Calculated properties

- NbCl₅/NbSi₂(10-12) (Si termination, N(CH₃)₂ precoverage 3.3 nm⁻²), supercell area of 1.53 nm²: rev-vdW-DF2 (remark: the layer rearranges into a higher form than its reference, and a lower one may exist; the search may have missed a lower arrangement of the layer) shortest bond from adsorbate Nb to surface Si 2.52 Å, shortest bond from adsorbate Nb to surface Nb 3.37 Å, shortest bond from adsorbate Cl to surface Nb 2.52 Å, shortest bond from adsorbate Cl to surface Si 2.29 Å, longest Nb-Cl bond length within the adsorbate 2.67 Å
- hydroxylated (-111) face of monoclinic-phase HfO₂ with singly coordinated OH at 2.3 nm⁻² and bridging OH at 2.3 nm⁻², band of the Hf-O stretch of OH bonded to two Hf (one mode per cell) at the reacting site before the step O-MoF5* + H2O → O-MoF4(OH)* + HF (earlier: MoF6 binds at O-H and loses F as HF), 1.3 nm² surface cell: GGA-PBEsol (remark: other bonds also changed, which the equation doesn't show) mean length of the stretching bonds 2.081 Å
- amorphous indium zinc oxide with an atomic In:Zn ratio of 1:3, Zn atom (bonded to 5 O at 1.93 to 2.45 Å), melt-quench model no. 7, without defects: r²SCAN (remark: such values missed their lab check; a learned potential made the glass) quadrupole coupling C_Q of ⁶⁷Zn 29.4 MHz, field-gradient asymmetry η 0.28
- 6-layer stack of BN in Ab Bc Ca Bc Ca Bc stacking, stacking order: bottom → top, anions: uppercase: r2SCAN+rVV10 (remark: not checked against measurements) mean electrostatic potential at layer 2's atoms minus layer 1's (from the bottom) 143.4 mV, electron transfer upward from layer 1 to layer 2 -3.27 ×10¹² cm⁻², mean electrostatic potential at layer 3's atoms minus layer 2's (from the bottom) 122.4 mV, electron transfer upward from layer 2 to layer 3 -3.24 ×10¹² cm⁻², mean electrostatic potential at layer 4's atoms minus layer 3's (from the bottom) -117.3 mV, electron transfer upward from layer 3 to layer 4 3.30 ×10¹² cm⁻²
- thermal ALD of Co on Co(0001) from Co(CH2CHCH2)(CO)3, then O2, then NH3, doses: 10 Pa for 2 s then 100 Pa for 10 s then 100 Pa for 10 s, with 5 s purges: a mean-field microkinetic model on rev-vdW-DF2 (worse than guessing on published processes) (remark: this model missed its lab check; may miss an oxide, with no Hubbard U; the model has no sink for the precursor's carbon, so any that stays limits growth; no sign that the precursor is stable; saturation is unsure, as dense layers rebuild the surface; rests on which adsorbates are assumed to crowd each other; the precursor may go on decomposing, so the real window may end far lower; the film may be impure) highest temperature of the ALD window (scanned from 50 to 400 °C) 400 °C
- 4H-SiC (P63mc) with Pb on 1.56% of the C sites (7.6×10²⁰ cm⁻³), periodic array of neutral dopants, site beside 4 Si (hexagonal), at the undoped r2SCAN lattice, site symmetry 3m, no spin-orbit coupling: TASK on r2SCAN geometries (remark: not checked against measurements; another form is close in energy, and other methods may prefer it) number of free carriers per dopant in the host's bands 0.00
- amorphous indium gallium oxide with an atomic In:Ga ratio of 2:1, In atom (neighbours O at 2.04, 2.05, 2.10, 2.16 and 2.35 Å; nearest metal In at 3.07 Å; 2.32 Å from the defect) at interstitial H (charge +1; as a hydroxyl; nearest metals In at 2.3 Å, Ga at 2.4 Å, Ga at 2.7 Å, In at 3.0 Å and In at 3.2 Å): LAK ΔSCF on r2SCAN geometries (remark: not checked against measurements; a learned potential made the glass; without the cell's charged background, about 0.2 eV higher per unit of positive charge) core-level In 3d binding-energy shift (relative to its element's mean in the defect-free film) -0.03 eV
- amorphous In-Zn oxide (In:Zn = 1:5), Zn atom (bonded to 4 O; 3.37 Å from the defect) at an O vacancy (charge 0; the missing O was bonded to 1 In and 3 Zn; nearest metals Zn at 1.7 Å, Zn at 1.9 Å, Zn at 2.0 Å, In at 2.6 Å and Zn at 3.1 Å): r²SCAN (remark: not checked against measurements; a learned potential made the glass; it may ionize in a larger cell; with the core hole its sign may differ) initial-state Zn 1s binding-energy shift (relative to its element's mean in the defect-free film) -0.40 eV, initial-state Zn 1s binding-energy shift (relative to the same atom without the defect) -0.09 eV